Simulation summary

Q: What does DFT-LDA give for B₄PAsSb₂ (R3m, #160) (uniaxial [112̄0] strain of +1%)?
A: The volume is 15 Å^3/atom.

Q: What does rVV10 give for Pd₂InF₈ (C2/m, #12)?
A: The lowest zone-center optical phonon frequency (negative if imaginary) is 72.80 cm⁻¹.

Q: What does DFT (PBEsol) give for ScHfN2 (P63/mmc)?
A: The enthalpy of formation is -2.0 eV/atom.

Task: estimate the r2SCAN meta-GGA result for Tl₃H₂F (Immm, #71) (under 1.5 GPa) (remark: doubtful: this method may have relaxed the cell to another structure than the given one; without LO-TO splitting).
Answer: top zone-centre optical mode 501 cm⁻¹

Q: What does HSE06 hybrid DFT give for ScRhTe (F-43m)?
A: The computed band gap is 1.0 eV.

Task: estimate the HSE06 hybrid DFT result for calcite (CaCO₃) (under 16 GPa).
Answer: computed direct band gap 7.430 eV

Q: What does DFT (PBEsol) give for NbRu₃Si₂ (P4/mmm, #123)?
A: The enthalpy of formation is -0.6 eV/atom.

Task: estimate the HSE06 hybrid DFT result for BeZnHgTe₃ (Cc, #9).
Answer: computed direct band gap 1.909 eV

Q: What does AM05 give for Y₃Sc₂InN₆ (C2/m, #12)?
A: The volume is 13 Å^3/atom.

Q: What does DFT (PBEsol) give for hafnon (HfSiO₄)?
A: The lowest zone-center optical phonon frequency (negative if imaginary) is 135.5 cm⁻¹, the relative permittivity εr (electronic contribution, averaged over directions) is 3.998, the static refractive index n(0) averaged over directions is 2.000 and the Δn (ne − no) is 0.058.
Experiment gives HfSiO4 (phase not stated) an electronic permittivity of 3.8.

Task: estimate the DFT (PBEsol) result for Y₅Ga (P4/mmm, #123).
Answer: enthalpy of formation -0.2 eV/atom

Task: estimate the DD-RSH-CAM result for ZnWO₄ (P2/c, #13) (under uniaxial strain of +2% in the [010] direction, other dimensions fixed).
Answer: computed direct band gap 5.759 eV

Q: What does PET-OMat-S (machine-learned potential) give for BaCN₂ (R3̄m, #166) ((0001)-plane biaxial strain: +1%)?
A: The volume is 21 Å^3/atom.

Task: estimate the DFT (PBEsol) result for AgCuAl2Te4 (I-4).
Answer: enthalpy of formation -0.3 eV/atom

Q: What does DFT (PBEsol) give for WRuNi₂ (I4̄m2, #119)?
A: The lowest zone-center optical phonon frequency (negative if imaginary) is 150.6 cm⁻¹.

Task: estimate the r2SCAN meta-GGA result for InAl₄P₃Bi₂ (R3m, #160).
Answer: lowest zone-center optical phonon frequency (negative if imaginary) 29.59 cm⁻¹, κl,avg (300 K) 13.10 W/m-K, in-plane (⊥ c) lattice thermal conductivity at 300 K 16.69 W/m-K and isotropic average of the lattice thermal conductivity tensor at 300 K in the absence of isotopic disorder 13.10 W/m-K

Q: What does r2SCAN meta-GGA give for Nb₂IrPt₅ (I4/mmm, #139) (uniaxial [100] strain of -3%)?
A: The computed band gap is 0.0 eV.

Q: What does DFT-LDA give for PbMgBiH (P4/nmm, #129)?
A: The near-Fermi-level density of states (DOS, window half-width ≈ 0.2 eV) is 0.113 states/eV per atom.

Task: estimate the HSE06+D3 result for SiAsS (P1̄, #2) (uniaxial [100] strain of -1.2%).
Answer: computed band gap 2.1 eV

Task: estimate the HSE06 hybrid DFT result for ordered GeS₀.₂₅Se₀.₇₅ (Pmmm, #47) (remark: without LO-TO splitting).
Answer: top zone-centre optical mode 195 cm⁻¹

Task: estimate the MACE-MPA-0 (machine-learned potential) result for Zr2TaSn (Cmcm).
Answer: volume 21 Å^3/atom

Task: estimate the PET-OMat-S (machine-learned potential) result for SnGe₄C (I4̄m2, #119) (under 2 GPa) (remark: without LO-TO splitting).
Answer: top zone-centre optical mode 475 cm⁻¹

Task: estimate the DFT (PBEsol) result for MnZnCo₂Se₄ (P4̄2m, #111) (remark: doubtful).
Answer: volume 20 Å^3/atom

Q: What does DFT-LDA give for RhPSe (P2₁3, #198)?
A: The enthalpy of formation is -0.7 eV/atom.